Formula	Space group	Method	Result
Na3PmBi2Te6	C2/m	r2SCAN+rVV10	nearest neighbours (Bi–Te) 3.14 Å; nearest neighbours (Pm–Te) 3.16 Å; nearest neighbours (Na–Te) 3.19 Å
CuUF6	P-1	r2SCAN+U	nearest neighbours (Cu–F) 1.93 Å; nearest neighbours (U–F) 2.11 Å
Mg(SH)Cl	P6_3mc	r2SCAN+rVV10	nearest neighbours (H–S) 1.34 Å; nearest neighbours (Mg–S) 2.49 Å; nearest neighbours (Mg–Cl) 2.63 Å
La3CoAg	C2/m	r2SCAN meta-GGA	nearest neighbours (La–Co) 2.57 Å; nearest neighbours (Ag–Ag) 2.83 Å